Compound & System & Theory & ε$_r$^S (static, mean) & Static k value along the long a-axis at fixed strain & ε$_b$ at fixed strain (static) & κ along the polar axis c (static, fixed strain) \\
\hline
polar orthorhombic (Pca21) ZrO2 with Ce on 6.25% of the cation sites, with the dopants filling adjacent cation planes in turn, normal to the polar phase's c axis & stress-free, Zr30Ce2O64 cell & LDA & 26.3 & 22.3 & 27.8 & 28.8 \\